DFT (PBEsol) predicts that Ag2 Bi1 Br2 I4 Tl1 (P1) has a frequency of the lowest Γ-point optical mode (negative values denote imaginary frequencies) of 21.51 cm^-1, a relative permittivity εr (electronic contribution, averaged over directions) of 6.107 and a directionally averaged long-wavelength refractive index of 2.471.